Mg₂O₈Sn₃ in #186, conduction electrons / HSE06 + SOC / Seebeck coefficient S at T = 600 K and doping concentration 1e+18 cm⁻³ -434 μV K⁻¹ / Seebeck coefficient S at T = 600 K and doping concentration 1e+19 cm⁻³ -241 μV K⁻¹ / Seebeck coefficient S at T = 600 K and doping concentration 1e+20 cm⁻³ -84 μV K⁻¹
BiO₁₉Ta₇ in #188, conduction electrons / r²SCAN + SOC (remark: The electrons are so heavy that they may hop rather than move in bands, which the calculation assumes) / Seebeck coefficient S at T = 600 K and doping concentration 1e+18 cm⁻³ -709 μV K⁻¹ / Seebeck coefficient S at T = 600 K and doping concentration 1e+19 cm⁻³ -510 μV K⁻¹ / Seebeck coefficient S at T = 600 K and doping concentration 1e+20 cm⁻³ -313 μV K⁻¹ / Seebeck coefficient S at T = 600 K and doping concentration 1e+21 cm⁻³ -124 μV K⁻¹
AgLaSrTe₃ in #63 / r²SCAN and r²SCAN+rVV10 / highest longitudinal-optic (LO) polar mode frequency 164 cm⁻¹
Cd₄OS₃ in #31, hole transport / r²SCAN + SOC (remark: The undoped crystal's own electrons and holes change the coefficient by 10 μV/K or more up to 10¹⁸ per cm³ at 900 K, and the second set's often at heavier doping and lower temperature too. Those values hang on the gap, and on giving electrons and holes the same relaxation time. r2SCAN usually makes a gap too narrow. HSE06 gives these bands a gap of 1.77 eV) / Seebeck coefficient S at T = 900 K and doping concentration 1e+18 cm⁻³ 726 μV K⁻¹ / Seebeck coefficient S at T = 900 K and doping concentration 1e+19 cm⁻³ 554 μV K⁻¹ / Seebeck coefficient S at T = 900 K and doping concentration 1e+20 cm⁻³ 359 μV K⁻¹ / Seebeck coefficient S at T = 900 K and doping concentration 1e+21 cm⁻³ 176 μV K⁻¹
SrBiO2Cl in Cmcm / r2SCAN meta-GGA / total (electronic + ionic) dielectric constant 13.9
spinel Er₂MgSe₄, at 600 K / r²SCAN+rVV10 / phonon frequency below which 50% of the heat is carried for a grain size of 100 nm 39 cm⁻¹ / phonon frequency below which 90% of the heat is carried for a grain size of 100 nm 108 cm⁻¹
BaO₆Te₂ in #63 / r2SCAN meta-GGA / orientation-averaged linear CTE (100 K) 9.4 10⁻⁶/K / orientation-averaged linear CTE (200 K) 12.1 10⁻⁶/K / orientation-averaged linear CTE (300 K) 13.5 10⁻⁶/K / orientation-averaged linear CTE (400 K) 14.2 10⁻⁶/K / orientation-averaged linear CTE (500 K) 14.6 10⁻⁶/K / orientation-averaged linear CTE (700 K) 15.0 10⁻⁶/K
beta-AgI in P63mc / r²SCAN+rVV10 and r²SCAN / mean energy of the longitudinal polar phonons 15 meV